DFT results

Within AM05, tetragonal LiMnBr₄ (I-4, No. 82) is found to have a maximum site-projected spin moment of 3.751 Bohr magnetons.